Simulation summary

SiO2(101) (α-cristobalite, single SiOH: 4.9 nm⁻²), Si atom (in C3H9ClSbSiTe; bonded to 3 C and Te) of the adsorbed product of the step O-SbCl2* + Te(SiMe3)2 → O-SbCl(Te(SiMe3))* + SiMe3Cl (earlier: SbCl3 binds at O-H and loses Cl as HCl), coverage 0.61 × 10¹⁴ cm⁻²
functional: HSE06 ΔSCF on r2SCAN+rVV10 geometries
remark: not checked against measurements; the product may have lower forms; less sure, as electrons probably drifted into a level that the hole pulls down
core-level Si 2p3/2 binding-energy shift (relative to Si bonded to 3 C and Te in gaseous Te(SiMe3)2): -0.11 eV

amorphous In-Zn oxide (In:Zn = 1:2), Zn atom (bonded to 3 O; to 4 O without the defect; 3.38 Å from the defect) at an O vacancy holding one H (charge -1; as H on metal; the missing O was bonded to 4 Zn; nearest metals Zn at 1.7 Å, Zn at 1.8 Å, Zn at 2.3 Å, Zn at 3.2 Å and Zn at 3.4 Å)
functional: HSE06 on r2SCAN geometries
remark: such values missed their lab check; a learned potential made the glass; it may ionize in a larger cell; metals trap two of the electrons, and in HSE06 such forms are almost never as stable as charge +1; includes a lasting rearrangement of the glass
⁶⁷Zn quadrupole coupling C_Q (eQV_zz/h): 46.0 MHz